r2SCAN run on interstitial N at the coincidence interface of NiAl(110) with N-terminated wurtzite AlN(000-1), A = 0.93 nm² per solute, coincidence lattice of 8:11 surface meshes, azimuthal rotation 12.4°, AlN strained by 3.7% and -2.7% (remark: not checked against measurements; an idealized interface, with no sites tried inside the AlN) finished: segregation energy for the energetically preferred site, interstitial solute in bulk NiAl as reference (negative = stable segregation) = -2.21 eV
RPBE//r2SCAN+rVV10 run on α-cristobalite SiO₂(101) with 4.9 Q3 silanols (single Si-OH) per nm², reaction O-Cu(hfac)* + N2H4 → O-Cu(NHNH2)* + Hhfac (co-reactant's ligand exchange; following O-H* + Cu(hfac)2 → O-Cu(hfac)* + Hhfac; the grafted Cu is bonded to one O of the surface), surface supercell of 1.63 nm² (remark: r2SCAN+rVV10 missed its lab check on barriers) finished: ΔE‡ (from the adsorbed state) = 1.36 eV, E_TS − E(separated reactants) = 0.59 eV, barrier for the back reaction of the adsorbed products = 0.18 eV, max(E_j − E_i) over all states i and later states j of the reaction path, including the desorbed state = 1.36 eV
r2SCAN on r2SCAN+rVV10 geometries run on hydroxylated monoclinic ZrO2(001), with 7.5 bridging OH per nm², O atom (in C5H7O2; bonded to C; accepting 2 H bonds from O) of reacted acetylacetone (enol) (split into C5H7O2 (on Zr) and H (on O)), coverage 0.93 per nm² (remark: other products may be lower) finished: Q_Bader of O (ground state) = -1.24 e, O Bader charge (core-hole state, incl. hole charge) = -0.73 e, ΔN_Bader of the adsorbate (core-hole state minus ground state, overestimates charge transfer) = 0.15
HSE06 on r2SCAN geometries run on amorphous Ga2O3, Ga atom (bonded to 4 O; 2.85 Å from the defect) at an O vacancy holding one H (charge -1; as H on metal; the missing O was bonded to 3 Ga; nearest metals Ga at 1.4 Å, Ga at 1.5 Å, Ga at 2.6 Å, Ga at 2.8 Å and Ga at 3.4 Å) (remark: such values missed their lab check; a learned potential made the glass; the structure isn't a minimum in HSE06; metals trap two of the electrons; the sign means little, as η is near 1) finished: ⁷¹Ga quadrupolar coupling constant C_Q = 11.6 MHz
harmonic transition-state theory on r2SCAN+rVV10//rev-vdW-DF2 run on reaction HCOOH* → HCO* + OH* on Ru(0001) precovered with 1.3 dmpd per nm², 1.59 nm² cell, dmpd: 2,4-dimethylpentadienyl (remark: the same calculation in rev-vdW-DF2 missed its lab check on clean surfaces' barriers; any barrier to entering the layer is left out) finished: log10 of the reactive uptake coefficient at 300 °C, excluding site blocking by the layer = 0.0
r2SCAN-D4//ωB97X-D3(BJ) run on product complex of the gas-phase protolysis Rh(CH2CHCHCH2)Cp + CH3OH → Rh(CH2CHCHCH2)(CH3O) + CpH, singlet state (remark: not checked against measurements) finished: enthalpy minus the summed enthalpies of the isolated reactants, all at 298 K = 69.3 kJ mol⁻¹
a collision-limit estimate on ωB97M(2)//PBE0-D3(BJ) run on the gas-phase reaction [Y(NMe2)3]2 → 2 Y(NMe2)3 (remark: not checked against measurements) finished: log10 k_∞ (s⁻¹), upper bound, 200 °C = -8.7, log10 k_∞ (s⁻¹), upper bound, 300 °C = -3.9, log10 k_∞ (s⁻¹), upper bound, 400 °C = -0.5
r2SCAN run on C_Si at the Σ3 (111)[1-10] STGB in fluorite-structured NiSi₂, 0.88 nm² per solute atom (remark: not checked against measurements) finished: segregation energy from its most stable form, off the lattice sites beside an empty Si site, in bulk NiSi2 (negative if bound) (most stable site) = -0.05 eV
HSE06 on r2SCAN geometries run on non-crystalline In–Ga–Zn oxide with [In]:[Ga]:[Zn] = 5:1:6, In atom (neighbours O at 2.00, 2.04, 2.06 and 2.18 Å; nearest metal In at 3.30 Å; 2.56 Å from the defect) at interstitial H (charge +1; as a hydroxyl; nearest metals Zn at 2.4 Å, Zn at 2.4 Å, In at 2.6 Å, Ga at 2.7 Å and In at 2.9 Å) (remark: such values missed their lab check, which had only other elements; a learned potential made the glass) finished: C_Q(¹¹⁵In) = 362 MHz, EFG asymmetry parameter η = 0.68
ωB97M-V/C-PCM//B3LYP-D4 run on rupture of the boron–oxygen bond of B(OH)₂–OSi(OH)₃, a molecular model of borosilicate glass, through H₃O⁺-mediated acid hydrolysis in water, plus 4 explicit H2O, etchant conc. 1 M, proceeding associatively on a path other than the lowest found (remark: this method missed its lab check; probably too high, as the hydronium must stay beside the bond) finished: maximum Gibbs energy rise from the reactants or any minimum to a later transition state at 25 °C = 77.1 kJ mol⁻¹
r2SCAN+rVV10 run on GaMe3 adsorbed on GaAs(100)-(2×2), ending in As dimers with one H each, coverage 0.78 per nm², intact finished: net charge of the adsorbed species by Bader partitioning = -0.13 e, shift in the local vacuum level above the surface upon adsorption = 0.25 eV
r2SCAN on r2SCAN+rVV10 geometries run on Al₂SiO₅ with an amorphous structure, reaction Si-O + H2 → Si-H + H-O of one molecule with one Si-O bond, at a representative 1.62 Å Si–O bond, with the attacked Si coordinated by 5 O, and the leaving O by 1 Si and 2 Al at 93° and 132° to that bond (remark: the same calculation in r2SCAN+rVV10 missed its lab check on reaction energies; a learned potential made the glass; other bonds change too; the search is unsure in glasses with a metal; the attacked bond doesn't fully break) finished: ΔE_rxn (vs. free molecule + empty glass, negative = favourable) = 1.74 eV